Simulation summary

ordered In0.75Al0.25P in P-4m2 / WC (remark: doubtful: it includes the strain energy of another functional's geometry) / formation enthalpy: -0.31 eV/atom
Ti2AlC (titanium aluminum carbide) in R-3m / r2SCAN+SOC / formation enthalpy: -0.78 eV/atom
Ge2ZnS2Te in P3m1 / r2SCAN meta-GGA (remark: doubtful: it relaxed to a cell whose proportions differ from the given one's by over 8%) / formation enthalpy: -0.27 eV/atom
cubic Laves phase Ni2Zr / DFT (PBEsol) / formation enthalpy: -0.44 eV/atom
intermetallic Nb2Ta in C2/m / DFT (PBEsol) (remark: doubtful: it relaxed to a cell whose proportions differ from the given one's by over 8%) / formation enthalpy: -0.01 eV/atom
intermetallic Ca3ZnAl3Ga2 in P-62m / optB88-vdW (remark: doubtful: it includes the strain energy of another functional's geometry) / formation enthalpy: -0.45 eV/atom
MgSc2C2 (magnesium scandium carbide) in P-3m1 / r2SCAN meta-GGA / formation enthalpy: -0.30 eV/atom
SrZrCo2 in P4/mmm / DFT (PBEsol) / formation enthalpy: 0.11 eV/atom
intermetallic SrAu5 in F-43m / r2SCAN+SOC / formation enthalpy: -0.45 eV/atom
PbS2 (lead(IV) sulfide) in Pbcn / DFT (PBEsol) / formation enthalpy: -0.28 eV/atom
intermetallic NbRhIr2 in P4/mmm / r2SCAN meta-GGA (remark: doubtful: it includes the strain energy of another functional's geometry) / formation enthalpy: -0.61 eV/atom
intermetallic Mo4VRu in P4/mmm / HSE06 hybrid DFT (remark: doubtful: it includes the strain energy of another functional's geometry) / formation enthalpy: 0.01 eV/atom